Simulation summary

Task: estimate the DFT-r2SCAN result for orthorhombic ScAsS [Pnma].
Answer: net magnetization 0.00 μB/atom

Task: estimate the r2SCAN+rVV10 result for Mn4SnTe2 [I4/mmm].
Answer: net magnetization 0.00 μB/atom

Task: estimate the DFT-r2SCAN result for tetragonal Ta3Mn3C [I41md].
Answer: net magnetization 0.32 μB/atom

Task: estimate the DFT-r2SCAN result for rhombohedral Li2HgO2 [R-3m].
Answer: net magnetization 0.00 μB/atom

Task: estimate the r2SCAN+rVV10 result for monoclinic Nb2RuTe6 [C2/m].
Answer: net magnetization 0.00 μB/atom

Task: estimate the DFT-r2SCAN result for orthorhombic Mg2CoB2 [Pbam].
Answer: net magnetization 0.00 μB/atom

Q: What does DFT-r2SCAN give for SiB24C [P-4n2]?
A: The net magnetization is 0.00 μB/atom.

Task: estimate the DFT-r2SCAN result for CuFe2S4 [R3m].
Answer: net magnetization 0.00 μB/atom

Task: estimate the DFT-r2SCAN result for tetragonal NbO(AsO4) [P4/n].
Answer: net magnetization 0.00 μB/atom

Task: estimate the r2SCAN+rVV10 result for zinc-blende SnC [F-43m].
Answer: net magnetization 0.00 μB/atom

Q: What does r2SCAN+rVV10 give for Cr4Zr3Se12 [P3] (remark: the magnetic order is undecided)?
A: The net magnetization is 0.47 μB/atom.

Q: What does r2SCAN+U+rVV10 give for CoRh2F12 [R-3] (remark: the magnetic order is undecided)?
A: The net magnetization is 0.00 μB/atom.

Q: What does DFT-PBEsol give for tetragonal BaFe2As2 [I4/mmm]?
A: The net magnetization is 0.00 μB/atom.

Task: estimate the DFT-r2SCAN result for rhombohedral NiCoO2 [R-3m].
Answer: net magnetization 0.25 μB/atom

Q: What does r2SCAN+rVV10 give for ScTiSbO6 [P321]?
A: The net magnetization is 0.00 μB/atom.

Task: estimate the DFT-r2SCAN result for tetragonal Ca3O2 [P4/nmm] (remark: the magnetic order is undecided).
Answer: net magnetization 0.02 μB/atom